First-principles data

hybrid DFT (HSE06) predicts that As on B's site next to Be on B's site in cubic BAs (F-43m) (in its lowest form at each charge) (remark: not checked against measurements) has a CTL (0/-1) referenced to the valence band edge, cell volume changed hydrostatically by -1.5% of 1.629 eV, a CTL (0/-1) referenced to the valence band edge, cell volume changed hydrostatically by +1.5% of 1.621 eV, an ε(0/-1) − E_VBM at -2% (001) biaxial strain, lowest-energy orientation of 1.483 eV, an ε(0/-1) − E_VBM at +2% (001) biaxial strain, lowest-energy orientation of 1.377 eV, an ε(0/-1) − E_VBM for the lowest-energy orientation under [110] uniaxial stress at -1% strain of 1.539 eV and an ε(0/-1) − E_VBM for the lowest-energy orientation under [110] uniaxial stress at +1% strain of 1.538 eV.

hybrid DFT (HSE06) gives substitutional technetium on the silicon site (TcSi) in zinc-blende SiGe (ordered phase of the alloy, minimum-energy defect configuration at each q) (remark: not checked against measurements) a CTL (+1/0) referenced to the valence band edge, cell volume changed hydrostatically by -1.5% of 0.023 eV, a CTL (+1/0) referenced to the valence band edge, cell volume changed hydrostatically by +1.5% of 0.055 eV and an ε(+1/0) − E_VBM for the lowest-energy orientation under [110] uniaxial stress at +1% strain of 0.002 eV.

hybrid DFT (HSE06) predicts that the nitrogen–nitrogen complex (NO–NO) in sinoite (disilicon dinitride oxide) (most stable geometry for each charge state) (remark: the supercell may bias an open shell's anisotropy; not checked against measurements) has a CTL (+2/+1) referenced to the valence band edge, cell volume changed hydrostatically by -1.5% of 0.207 eV, a CTL (+2/+1) referenced to the valence band edge, cell volume changed hydrostatically by +1.5% of 0.239 eV, an ε(+2/+1) − E_VBM at -2% biaxial (001) strain of 0.270 eV, an ε(+2/+1) − E_VBM at +2% biaxial (001) strain of 0.340 eV, a (+2/+1) charge transition level above the VBM at -1% strain under uniaxial stress along [100] of 0.228 eV and a (+2/+1) charge transition level above the VBM at +1% strain under uniaxial stress along [100] of 0.206 eV.

hybrid DFT (HSE06) predicts that the niobium–fluorine complex (NbHf–FO) in monoclinic hafnium oxide (most stable geometry for each charge state) (remark: the pair may not be bound; the supercell may bias an open shell's anisotropy; its two charges lie on unlike sites or axes; not checked against measurements) has a CTL (+2/+1) referenced to the valence band edge, cell volume changed hydrostatically by -1.5% of 3.421 eV, a CTL (+2/+1) referenced to the valence band edge, cell volume changed hydrostatically by +1.5% of 3.371 eV, an ε(+2/+1) − E_VBM at -2% biaxial (001) strain of 3.590 eV, an ε(+2/+1) − E_VBM at +2% biaxial (001) strain of 3.252 eV, a (+2/+1) charge transition level above the VBM at -1% strain under uniaxial stress along [100] of 3.447 eV and a (+2/+1) charge transition level above the VBM at +1% strain under uniaxial stress along [100] of 3.322 eV.

hybrid DFT (HSE06) predicts that the vacancy–boron complex (VSi–BSi) in 4H-silicon carbide (most stable geometry for each charge state) (remark: the spin is unsure; the pair may not be bound; not checked against measurements) has a CTL (-1/-2) referenced to the valence band edge, cell volume changed hydrostatically by -1.5% of 1.751 eV, a CTL (-1/-2) referenced to the valence band edge, cell volume changed hydrostatically by +1.5% of 1.781 eV, an ε(-1/-2) − E_VBM at -2% biaxial (001) strain of 1.677 eV, an ε(-1/-2) − E_VBM at +2% biaxial (001) strain of 1.700 eV, an ε(-1/-2) − E_VBM for the lowest-energy orientation under [100] uniaxial stress at -1% strain of 1.695 eV and an ε(-1/-2) − E_VBM for the lowest-energy orientation under [100] uniaxial stress at +1% strain of 1.744 eV.

hybrid DFT (HSE06) gives Hf on Al's site next to Mg on Al's site in θ-Al2O3 (C2/m) (in its lowest form at each charge) (remark: the supercell may bias an open shell's anisotropy; not checked against measurements) a CTL (+1/0) referenced to the valence band edge, cell volume changed hydrostatically by -1.5% of 0.136 eV, a CTL (+1/0) referenced to the valence band edge, cell volume changed hydrostatically by +1.5% of 0.180 eV, an ε(+1/0) − E_VBM at -2% biaxial (001) strain of 0.116 eV, an ε(+1/0) − E_VBM at +2% biaxial (001) strain of 0.194 eV, a (+1/0) charge transition level above the VBM at -1% strain under uniaxial stress along [100] of 0.152 eV and a (+1/0) charge transition level above the VBM at +1% strain under uniaxial stress along [100] of 0.162 eV.

hybrid DFT (HSE06) gives a substitutional rhenium dopant (ReGe) in germanium-I (most stable geometry for each charge state) a CTL (0/-1) referenced to the valence band edge, cell volume changed hydrostatically by -1.5% of 0.116 eV, a CTL (0/-1) referenced to the valence band edge, cell volume changed hydrostatically by +1.5% of 0.123 eV, an ε(0/-1) − E_VBM at -2% (001) biaxial strain, lowest-energy orientation of 0.041 eV, an ε(0/-1) − E_VBM for the lowest-energy orientation under [110] uniaxial stress at -1% strain of 0.057 eV and an ε(0/-1) − E_VBM for the lowest-energy orientation under [110] uniaxial stress at +1% strain of 0.081 eV.

hybrid DFT (HSE06) gives the nitrogen–nitrogen complex (NO–NO) in rutile germanium dioxide (most stable geometry for each charge state) (remark: the supercell may bias an open shell's anisotropy; its two charges lie on unlike sites or axes; not checked against measurements) a CTL (+2/0) referenced to the valence band edge, cell volume changed hydrostatically by -1.5% of 1.364 eV, a CTL (+2/0) referenced to the valence band edge, cell volume changed hydrostatically by +1.5% of 1.546 eV, an ε(+2/0) − E_VBM at -2% biaxial (001) strain of 1.300 eV, an ε(+2/0) − E_VBM at +2% biaxial (001) strain of 1.668 eV, an ε(+2/0) − E_VBM for the lowest-energy orientation under [100] uniaxial stress at -1% strain of 1.444 eV and an ε(+2/0) − E_VBM for the lowest-energy orientation under [100] uniaxial stress at +1% strain of 1.493 eV.